| Compound | Symmetry | Case | Theory | ρλ along the c-axis [10⁻¹⁶ Ω m²] |
|---|---|---|---|---|
| Al1 Ti1 | P4/mmm | superlattice with a 3 + 3 repeat | DFT-PBEsol | 15.07 |